We ran HSE06 on Ti5RhCo4 [P4/mmm, tetragonal] and found that its density of states within about 0.2 eV of the Fermi level is 0.369 states/eV per atom, its spin polarisation near the Fermi level is 56.50 % and its largest spin moment on one atom is 1.728 μB. When AlNbC2 [R-3m, rhombohedral] is calculated with r2SCAN+SOC, the density of states within about 0.2 eV of the Fermi level is 0.153 states/eV per atom and the mean Fermi velocity is 7.253 10⁵ m/s. We ran TM on a (1 0 0)-oriented surface of SrZn2Al2 [I4/mmm, tetragonal] (slab thickness = 4.2 Å) (remark: doubtful) and found that its density of states within about 0.2 eV of the Fermi level is 0.717 states/eV per atom. When ScHfZn2 [Fm-3m, cubic] is calculated with r2SCAN, the density of states within about 0.2 eV of the Fermi level is 0.802 states/eV per atom and the mean Fermi velocity is 2.779 10⁵ m/s. We ran vdW-DF-cx on a (100)-cut slab of Mn3Ga2Al2 (ca. 8 Å thick, in the ordered crystal's own setting) and found that its density of states within about 0.2 eV of the Fermi level is 0.660 states/eV per atom, its spin polarisation near the Fermi level is -0.22 % and its largest spin moment on one atom is 3.008 μB. When the (11-20) surface of NiAuSnBi [P3m1] (6.3 Å film) is calculated with r2SCAN, the density of states within about 0.2 eV of the Fermi level is 0.647 states/eV per atom. When a (1 0 0)-oriented surface of ScPd4Au3 [I4/mmm, tetragonal] (slab thickness = 6.1 Å) is calculated with HISS, the density of states within about 0.2 eV of the Fermi level is 0.283 states/eV per atom. We ran LDA on a nanosheet of Sb3Se4 [C2/m, monoclinic] (layer count 1) (remark: doubtful: the cells may differ in a second way, such as a distortion that only some of them made, so their differences needn't come from the stated change) and found that its density of states within about 0.2 eV of the Fermi level is 0.221 states/eV per atom. We ran r2SCAN+SOC on a (1 0 1)-oriented surface of Ti4Ru5Si [P4/mmm, tetragonal] (slab thickness = 11.9 Å) and found that its density of states within about 0.2 eV of the Fermi level is 0.379 states/eV per atom. When a (10-10) film of TaW6 (about 10 Å thick ({541} on the underlying cubic axes), with Nb for the outermost W) is calculated with PBEsol, the density of states within about 0.2 eV of the Fermi level is 0.735 states/eV per atom. We ran r2SCAN on a (1 0 0)-oriented surface of Zr2ZnAl [I4/mmm, tetragonal] (slab thickness = 4.3 Å) and found that its density of states within about 0.2 eV of the Fermi level is 1.642 states/eV per atom. When a (11-20)-oriented surface of YScSe2 [P-3m1, trigonal] (slab thickness = 9.5 Å) is calculated with PBEsol, the density of states within about 0.2 eV of the Fermi level is 0.775 states/eV per atom. We ran r2SCAN+SOC on a (0 0 1)-oriented surface of Nb3WMo8 [Immm, orthorhombic] (slab thickness = 4.7 Å) and found that its density of states within about 0.2 eV of the Fermi level is 1.534 states/eV per atom. When a (1 1 0)-oriented surface of Ti8Ta [I4/mmm, tetragonal] (slab thickness = 6.1 Å) is calculated with r2SCAN, the density of states within about 0.2 eV of the Fermi level is 1.982 states/eV per atom. We ran PBEsol on the (110) surface of LiTiFePt [F-43m] (6.2 Å film) and found that its density of states within about 0.2 eV of the Fermi level is 0.974 states/eV per atom, its spin polarisation near the Fermi level is -53.18 % and its largest spin moment on one atom is 2.321 μB. We ran r2SCAN on the (10-10) surface of CoNi3 [R-3m] (4.2 Å film) and found that its density of states within about 0.2 eV of the Fermi level is 1.057 states/eV per atom, its spin polarisation near the Fermi level is -71.44 % and its largest spin moment on one atom is 2.065 μB. We ran rVV10 on a (1 1 0)-oriented surface of ordered RuGe0.5Sn0.5 [P4/mmm, tetragonal] (slab thickness = 8.7 Å) and found that its density of states within about 0.2 eV of the Fermi level is 0.633 states/eV per atom. When a (11-20)-oriented surface of Mg4RhAu2Ag [R-3m, rhombohedral] (slab thickness = 9.1 Å) is calculated with HSE06 (remark: doubtful), the density of states within about 0.2 eV of the Fermi level is 0.398 states/eV per atom. When a (11-20)-oriented surface of MgY2S3 [P-3m1, trigonal] (slab thickness = 7.6 Å) is calculated with PBEsol, the density of states within about 0.2 eV of the Fermi level is 0.426 states/eV per atom. When a (10-10)-cut slab of MgAl2B6 (~14 Å slab cut parallel to {11-20} of the hexagonal parent structure, with In occupying the outermost Al sites) is calculated with r2SCAN, the density of states within about 0.2 eV of the Fermi level is 0.157 states/eV per atom. We ran HSE12s on a (10-10) film of Hf2Si (about 12 Å thick, with Ta for the outermost Hf) and found that its density of states within about 0.2 eV of the Fermi level is 0.606 states/eV per atom. We ran LDA on a (0 1 0)-oriented surface of HfNb2MoC4 [C2/m, monoclinic] (slab thickness = 7.9 Å) and found that its density of states within about 0.2 eV of the Fermi level is 0.531 states/eV per atom. When a (1 1 0)-oriented surface of AuSb [Fm-3m, cubic] (slab thickness = 8.0 Å) is calculated with HSE12s (remark: doubtful), the density of states within about 0.2 eV of the Fermi level is 0.405 states/eV per atom. When the (101) surface of HfTa4Si3 [I4/mcm] (11.3 Å film) is calculated with TM, the density of states within about 0.2 eV of the Fermi level is 0.655 states/eV per atom. When Ag5Cu [P-3m1] is calculated with optPBE-vdW, the density of states within about 0.2 eV of the Fermi level is 0.270 states/eV per atom. We ran LDA on a (1 0 0)-oriented surface of BaIr2BAs [I4mm, tetragonal] (slab thickness = 9.9 Å) and found that its density of states within about 0.2 eV of the Fermi level is 0.435 states/eV per atom. When a (10-10)-oriented surface of ZrTa2 [P6_3/mmc, hexagonal] (slab thickness = 9.6 Å) is calculated with LDA, the density of states within about 0.2 eV of the Fermi level is 1.312 states/eV per atom. When the (100) surface of Ir3Rh [I4/mmm] (7.6 Å film) is calculated with r2SCAN+rVV10, the density of states within about 0.2 eV of the Fermi level is 1.497 states/eV per atom. When a (0 0 1)-oriented surface of Rh2Pt3 [I4/mmm, tetragonal] (slab thickness = 9.7 Å) is calculated with vdW-DF2, the density of states within about 0.2 eV of the Fermi level is 1.884 states/eV per atom. When a (1 0 0)-oriented surface of Sr2NiO3Cl [P4/nmm, tetragonal] (slab thickness = 5.7 Å) is calculated with LDA, the density of states within about 0.2 eV of the Fermi level is 0.359 states/eV per atom, the spin polarisation near the Fermi level is -25.28 % and the largest spin moment on one atom is 0.878 μB. When a (1 0 1)-oriented surface of MgLa2Cu2 [P4/mbm, tetragonal] (slab thickness = 3.5 Å) is calculated with optPBE-vdW, the density of states within about 0.2 eV of the Fermi level is 1.511 states/eV per atom. We ran r2SCAN-L on a (1 0 0)-oriented surface of YNiZn3 [P2_1/m, monoclinic] (slab thickness = 12.1 Å) and found that its density of states within about 0.2 eV of the Fermi level is 0.614 states/eV per atom.